charge-compensated Mo-doped polar orthorhombic ZrO2 (Pca2_1) with Mo on 12.5% and vacancies on 6.25% of the cation sites, stress-free, one quasi-random Zr26Mo4O64 cell; r²SCAN+rVV10; V/N_cation: 34.02 Å3; mean polar displacement of the anions from their fluorite sites: 0.217 angstrom
monoclinic ZrO2 (P21/c), Ti on Zr's site, charge +1, spin 1/2, about C1 symmetry, nucleus: O with 3 Zr at 2.05 to 2.14 Å, 2.74 Å from the atom with the most spin; HSE (remark: a lower, rearranged state exists); isotropic hyperfine parameter a for ¹⁷O: -2.23 MHz; ¹⁷O axial hyperfine parameter b with A∥ = a + 2b: -3.55 MHz; C_Q(¹⁷O): -0.57 MHz; nuclear quadrupole coupling asymmetry η: 0.80; spin-up minus spin-down electron count in the atom's Voronoi cell: 0.018 electrons; l = 1 component of the spin population in the atom's PAW sphere: 0.017 electrons
melt-quenched amorphous InGaZnO4 (quench rate 270 K/ps), Ga atom (bonded to 5 O at 1.84 to 2.15 Å) (the higher in coupling of 2 such), defect-free, quenched sample 3; LAK on r²SCAN geometries (remark: such values missed their lab check; a learned potential made the glass; the sign means little, as η is near 1); ⁷¹Ga quadrupolar coupling constant C_Q: -9.3 MHz
CF2ClI⁻(g) → CFClI⁻(g) + F(g); ωB97M-V//ωB97X-D3(BJ) (remark: not checked against measurements); ΔE of dissociation at 0 K: 3.95 eV